Simulation summary

hydroxylated (-111) face of monoclinic-phase HfO2 with singly coordinated OH at 2.3 nm⁻² and bridging OH at 2.3 nm⁻², band of the bend of OH bonded to two Hf (the 3rd highest in wavenumber of 4 such; one mode per cell) at the reacting site before the step (O)2HfCl2* + H2O → (O)2HfCl(OH)* + HCl (earlier: HfCl4 binds at O-H and loses Cl as HCl, then the grafted group loses Cl as HCl to another O-H), 1.3 nm² cell
functional: rev-vdW-DF2
remark: such values missed their lab check in r2SCAN+rVV10
harmonic wavenumber: 875 cm-1

AlN:Mg,Ta (16.7 and 8.33 cat%, respectively), layered hexagonal structure with the layers fixed flat, clamped to the wurtzite phase's (0001) plane at +3% biaxial strain, one quasi-random Al36Mg8Ta4N48 cell
functional: HSE06 on r2SCAN+rVV10 geometries
remark: this method missed its lab check
calculated band gap (counting any defect levels): 1.66 eV

MgCp2 adsorbed on bare Cu(111), coverage 1.14 per nm², intact
functional: r2SCAN+rVV10
remark: partly dissociated, with a bond stretched by over 18%; at best metastable, as a reacted form is lower in r2SCAN+rVV10
deformation energy of the surface: 0.16 eV
deformation energy of the adsorbate: 2.84 eV
interaction energy of the deformed adsorbate and surface: -3.94 eV
nonlocal dispersion term of the adsorption energy: -0.84 eV

BAs (F-43m), coherent twin boundary on (111), a rotation twin, with 10×10²⁰ free electrons per cm³
functional: HSE06 on r2SCAN geometries
remark: not checked against measurements; the cell has little or no gap
fault energy: 29.8 mJ/m²

hydroxylated m-ZrO2(-111) with 4.5 × 10¹⁴ bridging OH/cm², reaction Ru(tmm)(CO)3 → Ru(tmm)(CO)2* + CO (Ru(tmm)(CO)3 = tricarbonyl(trimethylenemethane)ruthenium) at a full inhibitor layer of butanethiol (bound by BuSH + OH* → C4H9S* + H2O; 3.0 per nm²), less one molecule per cell,, 1.33 nm² cell
functional: optB88-vdW//r2SCAN+rVV10
remark: not checked against measurements; other bonds change too
reaction energy (from the separated reactants to the adsorbed products): 0.08 eV
reaction energy (from the separated reactants to the separated products): 0.50 eV

Pt_2 on Si(111) terminated with 1 ML CH3, counted as one CH3 per top Si atom, lowest form found, unreacted with the surface
functional: r2SCAN+rVV10
remark: this method missed its lab check; rests on an intact structure that is metastable against reacting with the surface
energy per atom relative to the bulk metal: 3.73 eV
binding energy per atom against free atoms (positive if bound): 2.38 eV

the gas-phase ion-pair formation e⁻ + FeI(CO) → FeI⁻ + CO⁺ + e⁻
functional: r2SCAN-D4//ωB97X-D3(BJ)
remark: not checked against measurements
thermochemical threshold energy at 0 K: 14.23 eV

α-cristobalite SiO2(101) with 4.9 Si-H per nm², surface Si atom (bonded to 4 O; 1.0 Å below the surface's top heavy atom; one of 4 alike)
functional: r2SCAN ΔSCF on r2SCAN+rVV10 geometries
remark: its lab check passed, but had no case like this
core-level Si 2p3/2 binding energy (from the vacuum level, calibrated to one measured line): 108.40 eV
core-level Si 2p3/2 binding-energy shift (relative to the substrate's own line): 0.02 eV
initial-state part of the Si 2p3/2 shift (relative to the substrate's own line): -0.01 eV
final-state (screening) part of the Si 2p3/2 shift (relative to the substrate's own line): 0.03 eV